crystal  space group  functional  result
La4Pt3Cu  Pm  r²SCAN  average La Bader charge 1.42 e; average Pt Bader charge -1.62 e; average Cu Bader charge -0.82 e
MgZr2TiN  P4/mmm  r²SCAN  average Mg Bader charge 1.42 e; average Zr Bader charge 0.27 e; average Ti Bader charge 0.31 e; average N Bader charge -2.26 e
Ba3CrZr2O9  C2/m  r2SCAN+U  average Ba Bader charge 1.57 e; average Cr Bader charge 2.10 e; average Zr Bader charge 2.61 e; average O Bader charge -1.34 e
La2AgSbS5  Cmc21  r²SCAN  average Ag Bader charge 0.39 e; average La Bader charge 1.94 e; average Sb Bader charge 1.21 e; average S Bader charge -1.10 e
ZrNiRuIn  F-43m  r²SCAN  average Zr Bader charge 1.56 e; average Ni Bader charge -0.56 e; average Ru Bader charge -1.21 e; average In Bader charge 0.21 e
V2BrCl3  C2/m  r2SCAN+U+rVV10  average V Bader charge 1.41 e; average Br Bader charge -0.65 e; average Cl Bader charge -0.72 e
BaSbO2I  Cmcm  r2SCAN+rVV10  average Ba Bader charge 1.57 e; average Sb Bader charge 1.85 e; average O Bader charge -1.34 e; average I Bader charge -0.74 e
TlPb5Cl11  C2/m  r2SCAN+rVV10  average Tl Bader charge 0.80 e; average Pb Bader charge 1.33 e; average Cl Bader charge -0.68 e
Mg3Bi  Pm-3m  r²SCAN  average Mg Bader charge 0.91 e; average Bi Bader charge -2.72 e
trigonal Fe3B7O13I boracite  -  r2SCAN+U  average Fe Bader charge 1.46 e; average B Bader charge 2.44 e; average O Bader charge -1.60 e; average I Bader charge -0.57 e
Mg30ZnFeO32  P4/mmm  r2SCAN+U  average Mg Bader charge 1.74 e; average Zn Bader charge 1.30 e; average Fe Bader charge 1.39 e; average O Bader charge -1.72 e
C17H12Cl5N4Re  P-1  r2SCAN+rVV10  average Re Bader charge 2.13 e; average C Bader charge 0.15 e; average N Bader charge -0.93 e; average H Bader charge 0.10 e; average Cl Bader charge -0.42 e